According to DFT (PBEsol), rhombohedral InAl3N4 in R3m, no. 160 (+1.2% biaxial strain parallel to (0001)) has a strain along the (0001) plane normal of -0.525 %.
At the DFT (r2SCAN) level, rhombohedral FrBe2BO3F2 in R32, no. 155 (+1% biaxial strain parallel to (0001)) shows a strain along the (0001) plane normal of -1.094 %.
At the r2SCAN+D3(BJ) level, trigonal Hf2Ti2SSe7 in P3m1, no. 156 (-1% biaxial strain parallel to (0001)) shows a strain along the (0001) plane normal of 0.516 %.
At the r2SCAN+rVV10 level, GeSe2 in P63mc (-4.5% biaxial strain in the (0001) plane) shows a strain along the (0001) plane normal of 3.099 %.
According to r2SCAN+D3(BJ), trigonal Zr3S2Se4 in P-3m1, no. 164 (+2% biaxial strain parallel to (0001)) has a strain along the (0001) plane normal of -0.951 %.
At the hybrid DFT (HSE06) level, rhombohedral BaBi2Al2O7 in R32, no. 155 (-1.5% biaxial strain parallel to (0001)) shows a strain along the (0001) plane normal of 0.983 %.
At the DFT (r2SCAN) level, hexagonal GeSi3 in P-6m2, no. 187 (-3% biaxial strain parallel to (0001)) shows a strain along the (0001) plane normal of 0.962 %.
According to DFT (r2SCAN), rhombohedral CaB2HfO6 in R-3c, no. 167 (-2.4% biaxial strain parallel to (0001)) has a strain along the (0001) plane normal of 2.484 %.
At the DFT (r2SCAN) level, rhombohedral magnesium cyanamide in R-3m, no. 166 (-2% biaxial strain parallel to (0001)) shows a strain along the (0001) plane normal of 0.591 %.
At the r2SCAN+rVV10 level, rhombohedral graphite (carbon) (-3.6% biaxial strain parallel to (0001)) shows a strain along the (0001) plane normal of -0.949 %.
According to DFT (r2SCAN), rhombohedral Ti3Mo2Si2C7 in R3m, no. 160 (-1.5% biaxial strain parallel to (0001)) has a strain along the (0001) plane normal of 1.226 %.
At the DFT (r2SCAN) level, 2H-indium arsenide (-1.5% biaxial strain parallel to (0001)) shows a strain along the (0001) plane normal of 0.808 %.
At the hybrid DFT (HSE06) level, rhombohedral Cd4SSe3 in R3m, no. 160 (-2% biaxial strain parallel to (0001)) shows a strain along the (0001) plane normal of 1.690 %.
At the r2SCAN+rVV10 level, trigonal HfZrSe3Te in P3m1, no. 156 (-1% biaxial strain parallel to (0001)) shows a strain along the (0001) plane normal of 0.490 %.
According to DFT (PBEsol), rhombohedral Li4NCl in R-3m, no. 166 (+1% biaxial strain parallel to (0001)) has a strain along the (0001) plane normal of -0.419 %.
According to DFT (r2SCAN), trigonal Hf2TiPt9 in P-3m1, no. 164 (-0.75% biaxial strain parallel to (0001)) has a strain along the (0001) plane normal of 0.542 %.